DFT results

- ligand-exchange pathway from SiH$_2$Br$_2$ + AlH$_3$ to SiH$_3$Br + AlH$_2$Br in the gas phase: PBE0-D3(BJ)//ωB97X-D3(BJ) (remark: not checked against measurements) activation enthalpy at 298 K (from separated reactants, singlet path) -14.8 kJ/mol
- aqueous-phase scission of the silicon–germanium bond in SiH$_2$(GeH$_3$)-GeH$_3$ (a molecular model for SiGe) by HF, 1 further explicit water, etchant at 1 mol/L, associative path: r2SCAN-D4/SMD//B3LYP-D4 (remark: this method missed its lab check; no saddle was found, so a constrained structure stands in for it; in ωB97M-V/SMD it lies below a neighboring minimum, so is no barrier from that side) Gibbs energy of the first transition state relative to the separated reactants (Si-F forms and H transfer, 25 °C) 124.8 kJ/mol